[DFT (PBE)] Gd2CSe in P63/mmc: maximum local moment m_max = 6.89 μB, magnetic polarization J = 1.93 T, absolute spin polarisation at the Fermi level = 100 %, energy by which FM order is favored over the best competing order = 1 meV per magnetic atom